{"compound": "monoclinic magnesium dimolybdate", "space_group": "P2_1/c", "method": "an optimally tuned hybrid (PBE-based, with a spin-orbit correction)", "calculated Eg,dir − Eg,fund (OT hybrid functional) [eV]": 0.00}
{"compound": "Ag2In2Te3S", "space_group": "C2", "method": "an optimally tuned hybrid (PBE-based, with a spin-orbit correction)", "calculated Eg,dir − Eg,fund (OT hybrid functional) [eV]": 0.00}
{"compound": "chalcopyrite lithium indium telluride", "method": "an optimally tuned hybrid (PBE-based, with a spin-orbit correction)", "calculated Eg,dir − Eg,fund (OT hybrid functional) [eV]": 0.00}
{"compound": "tetragonal ordered Ga0.75Al0.25P", "space_group": "I-42m", "method": "an optimally tuned hybrid (PBE-based, with a spin-orbit correction)", "calculated Eg,dir − Eg,fund (OT hybrid functional) [eV]": 0.02}
{"compound": "tetragonal Rb2(N3)Br", "space_group": "P4/mbm", "method": "an optimally tuned hybrid (PBE-based, with a spin-orbit correction)", "calculated Eg,dir − Eg,fund (OT hybrid functional) [eV]": 0.00}
{"compound": "YScO3", "space_group": "Ibca", "method": "an optimally tuned hybrid (PBE-based, with a spin-orbit correction)", "calculated Eg,dir − Eg,fund (OT hybrid functional) [eV]": 0.01}
{"compound": "rhombohedral PbSn(BO3)2", "space_group": "R-3", "method": "an optimally tuned hybrid (PBE-based, with a spin-orbit correction)", "calculated Eg,dir − Eg,fund (OT hybrid functional) [eV]": 0.63}
{"compound": "triclinic Y2SiO4(CO3)", "space_group": "P-1", "method": "an optimally tuned hybrid (PBE-based, with a spin-orbit correction)", "calculated Eg,dir − Eg,fund (OT hybrid functional) [eV]": 0.05}
{"compound": "orthorhombic NaGe2N3", "space_group": "Cmc2_1", "method": "an optimally tuned hybrid (PBE-based, with a spin-orbit correction)", "calculated Eg,dir − Eg,fund (OT hybrid functional) [eV]": 0.13}
{"compound": "monoclinic Ga3BN4", "space_group": "Cm", "method": "an optimally tuned hybrid (PBE-based, with a spin-orbit correction)", "calculated Eg,dir − Eg,fund (OT hybrid functional) [eV]": 0.00}
{"compound": "triclinic RbTlS4", "space_group": "P1", "method": "an optimally tuned hybrid (PBE-based, with a spin-orbit correction)", "calculated Eg,dir − Eg,fund (OT hybrid functional) [eV]": 0.24}
{"compound": "monoclinic CdZn2S3", "space_group": "Cc", "method": "an optimally tuned hybrid (PBE-based, with a spin-orbit correction)", "calculated Eg,dir − Eg,fund (OT hybrid functional) [eV]": 0.00}
{"compound": "tetragonal zinc diselenide", "space_group": "P-42_1m", "method": "an optimally tuned hybrid (PBE-based, with a spin-orbit correction)", "calculated Eg,dir − Eg,fund (OT hybrid functional) [eV]": 0.44}
{"compound": "monoclinic Ca2(O2)F2", "space_group": "C2/m", "method": "an optimally tuned hybrid (PBE-based)", "calculated Eg,dir − Eg,fund (OT hybrid functional) [eV]": 0.53, "tuned fraction of short-range exact exchange [%]": 39.4, "spread of the Wannier function used for tuning [Å²]": 1.81}
{"compound": "white phosphorus", "space_group": "P-1", "method": "an optimally tuned hybrid (PBE-based)", "calculated Eg,dir − Eg,fund (OT hybrid functional) [eV]": 0.03, "tuned fraction of short-range exact exchange [%]": 42.3, "spread of the Wannier function used for tuning [Å²]": 3.67}
{"compound": "double perovskite strontium aluminum tantalate", "space_group": "Fm-3m", "method": "an optimally tuned hybrid (PBE-based, with a spin-orbit correction)", "calculated Eg,dir − Eg,fund (OT hybrid functional) [eV]": 0.00}
{"compound": "orthorhombic SrPbTi2O6", "space_group": "Amm2", "method": "an optimally tuned hybrid (PBE-based, with a spin-orbit correction)", "calculated Eg,dir − Eg,fund (OT hybrid functional) [eV]": 0.00}
{"compound": "monoclinic Rb4HgSe3", "space_group": "Cc", "method": "an optimally tuned hybrid (PBE-based, with a spin-orbit correction)", "calculated Eg,dir − Eg,fund (OT hybrid functional) [eV]": 0.00}
{"compound": "m-lithium zirconate", "method": "an optimally tuned hybrid (PBE-based, with a spin-orbit correction)", "calculated Eg,dir − Eg,fund (OT hybrid functional) [eV]": 0.02}
{"compound": "rhombohedral BaHf(BO3)2", "space_group": "R-3c", "method": "an optimally tuned hybrid (PBE-based, with a spin-orbit correction)", "calculated Eg,dir − Eg,fund (OT hybrid functional) [eV]": 0.00}
{"compound": "zinc-blende gallium arsenide", "method": "an optimally tuned hybrid (PBE-based, with a spin-orbit correction)", "calculated Eg,dir − Eg,fund (OT hybrid functional) [eV]": 0.00}
{"compound": "orthorhombic yttrium borate", "space_group": "Cmcm", "method": "an optimally tuned hybrid (PBE-based, with a spin-orbit correction)", "calculated Eg,dir − Eg,fund (OT hybrid functional) [eV]": 0.04}
{"compound": "wakefieldite (yttrium orthovanadate)", "system": "permittivity: HSE06", "method": "an optimally tuned hybrid (PBE-based, from HSE06's permittivity, with a spin-orbit correction)", "calculated Eg,dir − Eg,fund (OT hybrid functional) [eV]": 0.00}
{"compound": "trigonal LuYO3", "space_group": "P3m1", "method": "an optimally tuned hybrid (PBE-based, with a spin-orbit correction)", "calculated Eg,dir − Eg,fund (OT hybrid functional) [eV]": 0.00}
{"compound": "rhombohedral Ba3Lu4O9", "space_group": "R3", "method": "an optimally tuned hybrid (PBE-based, with a spin-orbit correction)", "calculated Eg,dir − Eg,fund (OT hybrid functional) [eV]": 0.00}
{"compound": "layered hexagonal MgMoN2", "method": "an optimally tuned hybrid (PBE-based, with a spin-orbit correction)", "calculated Eg,dir − Eg,fund (OT hybrid functional) [eV]": 0.91}
{"compound": "monoclinic Rb2Sn2(NH3)", "space_group": "P2_1/c", "method": "an optimally tuned hybrid (PBE-based, with a spin-orbit correction)", "calculated Eg,dir − Eg,fund (OT hybrid functional) [eV]": 0.02}
{"compound": "pyrochlore lanthanum zirconate", "method": "an optimally tuned hybrid (PBE-based, with a spin-orbit correction)", "calculated Eg,dir − Eg,fund (OT hybrid functional) [eV]": 0.00}
{"compound": "orthorhombic lanthanum gallate", "method": "an optimally tuned hybrid (PBE-based, with a spin-orbit correction)", "calculated Eg,dir − Eg,fund (OT hybrid functional) [eV]": 0.09}
{"compound": "hexagonal KZnP", "space_group": "P6_3/mmc", "method": "an optimally tuned hybrid (PBE-based, with a spin-orbit correction)", "calculated Eg,dir − Eg,fund (OT hybrid functional) [eV]": 0.00}
{"compound": "CdGe2O5", "space_group": "P-1", "method": "an optimally tuned hybrid (PBE-based, with a spin-orbit correction)", "calculated Eg,dir − Eg,fund (OT hybrid functional) [eV]": 0.15}
{"compound": "rhombohedral CdAl4Sb4S", "space_group": "R3m", "method": "an optimally tuned hybrid (PBE-based, with a spin-orbit correction)", "calculated Eg,dir − Eg,fund (OT hybrid functional) [eV]": 0.00}